Simulation summary

## amorphous SiBCN with 8% H (modelled as Si28B24N54C8H10), reaction B-C + H2O → B-OH + H-C of one molecule with one B-C bond, at one 1.42 Å bond picked for a low transition state, with the attacked B bonded to 1 N and 1 C, and the leaving C to 1 B and 2 Si at angles of 117° and 125° to the bond, in the product
r2SCAN+rVV10 results
remark: the glass is a bond-switching model; the molecule splits at another bond first; the attacked bond doesn't fully break
internuclear distance r between the attacked boron and the leaving carbon: 1.59 Å
d(B–O) between the attacked atom and the O from the molecule: 1.37 Å
distance of the transferred hydrogen atom from the molecule's oxygen atom: 3.35 Å
d(C_leaving–H_transferred): 1.10 Å